compound & case & method & remark & E$_{a}$ relative to separately adsorbed reactants [eV] \\
\hline
Ti(CH$_{3}$CH(CH$_{3}$)O)(NH)* + H* → Ti(NH)* + CH$_{3}$CH(CH$_{3}$)OH* on the N/Ti-terminated TiN(100) surface & - & optB88-vdW//rev-vdW-DF2 & the same calculation in rev-vdW-DF2 missed its lab check; the saddle is only one stage's, and another may be higher; DFT didn't follow the whole path & 2.17 \\
H$_{2}$O(a) + O(a) → 2 OH(a) step at the NbSi$_{2}$(10-12) surface terminated by Si atoms & - & RPBE//rev-vdW-DF2 & the surface itself rearranges & 0.21 \\
the reaction CCHCHO* + O* → CCHCO* + OH* on Cu(111) & - & RPBE//rev-vdW-DF2 & - & 1.05 \\
*Mo(NH$_{2}$)F + *H → *Mo(NH$_{2}$) + *HF over Mo/N-terminated β-phase Mo$_{2}$N(001) & - & optB88-vdW//rev-vdW-DF2 & the same calculation in rev-vdW-DF2 missed its lab check; the saddle is only one stage's, and another may be higher; DFT didn't follow the whole path & 2.34 \\
Al(CH$_{3}$)$_{3}$_ads + MoBr$_{4}$_ads → Al(CH$_{3}$)$_{3}$Br_ads + MoBr$_{3}$_ads over Mo(110) & - & RPBE//rev-vdW-DF2 & close to its periodic image, so may depend on the cell's size; only an estimate, as no saddle converged; a reactant or product has no intact minimum & 0.46 \\
step from cyclo[CCCH$_{2}$CH$_{2}$CCHCH$_{2}$CH]* and O* (initial state) to cyclo[CCCH$_{2}$CH$_{2}$CCCH$_{2}$CH]* and OH* (final state) on the Ir(111) facet & - & rev-vdW-DF2 & this method missed its lab check & 1.41 \\
the reaction Al(CH3)* + H* → Al* + CH4* on Al-terminated Al3Ta(110) & - & optB88-vdW//rev-vdW-DF2 & the same calculation in rev-vdW-DF2 missed its lab check; a lower minimum lies just before the saddle & 1.43 \\
Al(C$_{2}$H$_{5}$)$_{3}$Cl(ads) + Ti(CH$_{3}$)Cl$_{2}$(ads) → Al(C$_{2}$H$_{5}$)$_{2}$Cl(ads) + Ti(C$_{2}$H$_{5}$)(CH$_{3}$)Cl$_{2}$(ads) on Al-terminated γ-TiAl(110) & - & r2SCAN+rVV10//rev-vdW-DF2 & the same calculation in rev-vdW-DF2 missed its lab check; the energy of spin polarization is rev-vdW-DF2's; the slab's lower magnetic state isn't used & 0.23 \\
surface reaction CH$_{2}$NC(CH$_{3}$)NC(ads) + O(ads) → CHNC(CH$_{3}$)NC(ads) + OH(ads) on Ru(10-15) & - & r2SCAN+rVV10//rev-vdW-DF2 & the same calculation in rev-vdW-DF2 missed its lab check & 1.74 \\
reaction Ru(acac)2* + H* → Ru(acac)* + Hacac* on Al-terminated RuAl(100) & Hacac: acetylacetone (enol), acac: acetylacetonate & RPBE//rev-vdW-DF2 & only an estimate, as no saddle converged & 2.16 \\
reaction of adsorbed CpTiCl3 with adsorbed AlCl2 to give adsorbed CpTiCl2 and AlCl3 on Al3Ti(110) with Al termination & - & RPBE//rev-vdW-DF2 & the path may rise further; only an estimate, as no saddle converged & 0.35 \\
the reaction acac* + CH3OH* → Hacac* + CH3O* on Co(0001) & Hacac: acetylacetone (enol), acac: acetylacetonate & RPBE//rev-vdW-DF2 & - & 0.65 \\
Al(N(CH$_{3}$)$_{2}$)3(ad) + IrF$_{6}$(ad) → Al(N(CH$_{3}$)$_{2}$)3F(ad) + IrF$_{5}$(ad) on IrAl(110) (Al/Ir-terminated) & - & RPBE//rev-vdW-DF2 & the surface itself rearranges; only an estimate, as no saddle converged; the top lies below the separated reactants or products & -0.12 \\
surface step AlH$_{3}$I* + Cu* ⟶ AlH$_{2}$I* + CuH* on θ-CuAl$_{2}$(001) terminated by Al & - & optB88-vdW//rev-vdW-DF2 & the same calculation in rev-vdW-DF2 missed its lab check; the surface itself rearranges & 0.34 \\
reaction NH3* + Cl* → NH2* + HCl* on Si-terminated ZrSi2(021) (axes c < a < b) & - & RPBE//rev-vdW-DF2 & - & 1.34 \\
surface reaction CCHCHCHO(ads) + O(ads) → CCHCHCO(ads) + OH(ads) on W(110) & - & r2SCAN+rVV10//rev-vdW-DF2 & the same calculation in rev-vdW-DF2 missed its lab check & 1.70 \\
the reaction TiI4* + SiH3* → TiI3* + SiH3I* on Si/Ti-terminated C54-TiSi2(131) (axes a < b < c) & - & optB88-vdW//rev-vdW-DF2 & the same calculation in rev-vdW-DF2 missed its lab check; the saddle has no imaginary mode on a rigid slab & 1.19 \\
step BH$_{3}$* + Cl* → BH$_{2}$* + HCl* on Rh(111) with a preadsorbed Cl coverage of 4.0 nm⁻² & simulation cell of 1.01 nm² in the surface plane & r2SCAN+rVV10//rev-vdW-DF2 & the same calculation in rev-vdW-DF2 missed its lab check on clean surfaces' barriers; only an estimate, as no saddle converged; the slab's lower magnetic state isn't used & 1.12 \\
the reaction Hf(N(CH3)2)(NH)* + H* → Hf(NH)* + HN(CH3)2* on Hf/N-terminated HfN(100) & - & RPBE//rev-vdW-DF2 & the program warned about an electronic state; the saddle is only one stage's, and another may be higher; DFT didn't follow the whole path & 1.96 \\
conversion of adsorbed AlH(CH$_{3}$)$_{2}$ and adsorbed ScBr$_{3}$ into adsorbed AlH(CH$_{3}$)$_{2}$Br and adsorbed ScBr$_{2}$ on Al/Sc-terminated Al$_{3}$Sc(111) & - & optB88-vdW//rev-vdW-DF2 & the same calculation in rev-vdW-DF2 missed its lab check; the saddle is only one stage's, and another may be higher; DFT didn't follow the whole path; the top lies below the separated reactants or products & 0.69 \\
the reaction H2O* + Cl* → HCl* + OH* on Si-terminated hexagonal MoSi2(10-11) & - & optB88-vdW//rev-vdW-DF2 & the same calculation in rev-vdW-DF2 missed its lab check & 0.44 \\
reaction of adsorbed SiH$_{4}$ with adsorbed F to give adsorbed SiH$_{3}$ and HF on silicon-terminated PtSi(011) (lattice constants b < a < c) & - & rev-vdW-DF2 & this method missed its lab check & 1.85 \\
Si$_{3}$H$_{8}$* + F* → SiH$_{3}$SiH$_{2}$SiH$_{2}$* + HF* on Si-terminated Mo$_{3}$Si(110) & - & optB88-vdW//rev-vdW-DF2 & the same calculation in rev-vdW-DF2 missed its lab check & 1.65 \\
conversion of adsorbed Al(C$_{2}$H$_{5}$)$_{3}$ and adsorbed RhCl(CO)$_{2}$ into adsorbed Al(C$_{2}$H$_{5}$)$_{3}$Cl and adsorbed Rh(CO)$_{2}$ on Al/Rh-terminated RhAl(110) & - & RPBE//rev-vdW-DF2 & a lower path, on which other bonds change too, may exist & 0.38 \\